{"compound": "amorphous InGaZnO4 with a low mass density of 4.75 g cm⁻³", "system": "Zn atom (bonded to 3 O; to 4 O without the defect; 3.00 Å from the defect) at an O vacancy (charge +2; the missing O was bonded to 2 Ga and 1 Zn; nearest metals Ga at 2.5 Å, Ga at 2.9 Å, Zn at 3.0 Å, Ga at 3.6 Å and In at 3.8 Å)", "method": "LAK on r2SCAN geometries", "remark": "such values missed their lab check; a learned potential made the glass", "⁶⁷Zn NMR quadrupolar coupling parameter C_Q [MHz]": 49.7}